DFT results

r²SCAN+rVV10 run on single Ir adatom at a B-type step on Ir(111) with Bi in every other edge site (remark: the adatom is metastable, as it's lower once it enters or rearranges the surface; the added element's arrangement is assumed) finished: nearest-neighbor Ir distance at the step foot = 2.51 Å, Bader charge at the foot of the step = -0.17 e, absolute Hirshfeld spin moment at the foot of the step = 0.14 Bohr magnetons